Computed values

- tetragonal Hf4ZrC2N3 (#107): PET-OMat-S (machine-learned potential) V/N 12.1 Å³ per atom
- tetragonal Ta4VGe3 (#140): DFT-r2SCAN V/N 15.8 Å³ per atom
- orthorhombic Ir4Ag3 (#69): DFT-r2SCAN V/N 15.5 Å³ per atom
- orthorhombic CaPb2 (#62): PET-MAD-S 1.6 (machine-learned potential) V/N 30.8 Å³ per atom